Calculated properties

## AgNaBeSiSe4 (space group C2)
r2SCAN results
mean electron mass: 0.24 m_e

## C20H17N3O3 (space group P1), at 4 GPa
TPSS results
remark: doubtful
mean electron mass: 4.77 m_e

## Hf3Sr4O10 (space group I4/mmm)
rSCAN results
mean electron mass: 0.51 m_e

## tetragonal perovskite strontium hafnium oxide, ε_[110] = -0.75%, uniaxial
LDA results
mean electron mass: 0.61 m_e

## tetragonal strontium tin oxide (space group I4/mcm)
PBEsol results
mean electron mass: 0.29 m_e

## Hf2CaSrO6 (space group P4/mmm), lattice parameters set to SrPbHf2O6 values
MS2 results
mean electron mass: 0.49 m_e

## YBrClI (space group P-1), uniaxial [010] strain of +1%, laterally clamped
r2SCAN+D3(BJ) results
mean electron mass: 1.30 m_e

## Zn4CdMg2O7 (space group R3m)
r2SCAN results
mean electron mass: 0.24 m_e

## dibarium titanate (space group I4/mmm)
HSE06 results
remark: doubtful
mean electron mass: 0.65 m_e

## CdI2-type SiS2 (space group P-3m1), +4.5% shear strain between [0001] and [11-20]
r2SCAN results
remark: doubtful
mean electron mass: 0.39 m_e

## K2BaCd2S4 (space group C2/m)
v2-sregTM results
mean electron mass: 0.31 m_e

## strontium orthovanadate (space group R-3m), biaxially strained by +2% in the (10-10) plane, cell otherwise fixed
r2SCAN results
remark: doubtful
mean electron mass: 2.21 m_e

## C6H12Se2 (space group P-1), P = 1.5 GPa
rVV10 results
mean electron mass: 2.25 m_e

## GaBP2 (space group P-4m2)
r2SCAN results
mean electron mass: 0.26 m_e

## Lu2SSe2 (space group Immm), ε_[001] = -2%, uniaxial
mTASK results
mean electron mass: 0.41 m_e

## PbTaNO2 (space group Imma)
HSE06 results
remark: doubtful
mean electron mass: 0.36 m_e

## W3CrO12 (space group Cm)
r2SCAN results
remark: doubtful: the cells may differ in a second way, such as a distortion that only some of them made, so their differences needn't come from the stated change
mean electron mass: 0.93 m_e

## CuAg3S2 (space group I4_1/a)
mTASK results
remark: doubtful: the result may have an error that comes from the set-up or the analysis
mean electron mass: 0.58 m_e

## C20H12Cl2N4O4 (space group Cc)
rVV10 results
remark: doubtful
mean electron mass: 7.62 m_e

## Pb3F4Br2 (space group P-3m1)
vdW-DF-cx results
mean electron mass: 0.73 m_e

## Nb5LaK2O15 (space group P4/mbm)
HSE06 results
mean electron mass: 0.78 m_e

## CdPb4SeTe4 (space group I4/mmm)
PBEsol results
mean electron mass: 0.19 m_e

## AgCuMgI4 (space group Aem2)
GFN1-xTB (tight binding) results
mean electron mass: 0.42 m_e

## HgSnS2 (space group P3m1), P = 2 GPa
r2SCAN results
mean electron mass: 0.38 m_e